interstitial Ga near the interface of amorphous SiO2 on amorphous InGaZnO4 (model 2) (0.9 Å into the amorphous InGaZnO4 from interface 2, bonded to 5 O at charge +3, bonded to 3 O + 1 Si at charge +1) was studied in r2SCAN meta-GGA (remark: one site in one model; shallow levels aren't counted), where its thermodynamically stable charge state for all Fermi levels in the gap of amorphous InGaZnO4 equals 3 e. Sn_Ga near the a-Al2O3/a-InGaZnO4 interface (d = 2.5 Å from interface 2 into a-InGaZnO4, local coordination 4 × O) was studied in HISS (remark: one site in one model; shallow levels aren't counted), where its thermodynamically stable charge state for all Fermi levels in the gap of amorphous InGaZnO4 equals 1 e.